Simulation summary

When In at the Σ9 (221)[1-10] symmetric tilt grain boundary in bcc Mo (one solute atom per 0.89 nm²) is calculated with r²SCAN (remark: this method missed its lab check), the segregation energy at the most stable site, relative to a substitutional site in bulk Mo (negative = favorable segregation) is -1.26 eV.
We ran GGA-PBEsol on Mg segregant at the O-terminated Mo(110)/SiO₂(0001) coincidence interface (SiO₂ as α-quartz) (one solute atom per 1.19 nm², matched at 17:6 surface cells, rotated by 4.7°, SiO2 strained by -0.9% and -4.3%) (remark: not checked against measurements; an idealized interface, with no sites tried inside the SiO2; the partner has distorted) and found that its segregation energy at the most stable site, relative to a substitutional site in bulk Mo (negative = favorable segregation) is -2.02 eV.
We ran RPBE on Ta at the Mo(110)/TiN(001) coincidence interface (one solute atom per 0.84 nm², matched at 12:10 surface cells, rotated by 26.2°, TiN strained by -1.9% and -4.1%) (remark: not checked against measurements; an idealized interface, with no sites tried inside the TiN) and found that its segregation energy at the most stable site, relative to a substitutional site in bulk Mo (negative = favorable segregation) is -0.05 eV.
When Zr at the Mo(110)/α-Al₂O₃(0001) coincidence interface with Al-terminated α-Al₂O₃ (one solute atom per 0.77 nm², matched at 11:4 surface cells, rotated by 7.1°, Al2O3 strained by 2.4% and -3.9%) is calculated with GGA-PBEsol (remark: not checked against measurements; an idealized interface, with no sites tried inside the Al2O3; the cell's two interfaces act on each other across the thin layer), the segregation energy at the most stable site, relative to a substitutional site in bulk Mo (negative = favorable segregation) is -1.86 eV.
When P at the Mo(110)/β-Si₃N₄(0001) coincidence interface (one solute atom per 1.05 nm², matched at 15:2 surface cells, rotated by 19.5°, Si3N4 strained by 3.6% and 1.5%) is calculated with GGA-PBEsol (remark: not checked against measurements; an idealized interface, with no sites tried inside the Si3N4), the segregation energy at the most stable site, relative to a substitutional site in bulk Mo (negative = favorable segregation) is -1.38 eV.
We ran r²SCAN on P segregant at the Ta-terminated Mo(110)/WC-type TaN(0001) coincidence interface (substituting on the most compressed Mo site, one solute atom per 1.05 nm², matched at 15:14 surface cells, rotated by 0.4°, TaN strained by 1.4% and -0.7%) (remark: not checked against measurements; an idealized interface, with no sites tried inside the TaN) and found that its energy change on moving the solute from a substitutional site in bulk Mo to the segregation site is 0.00 eV.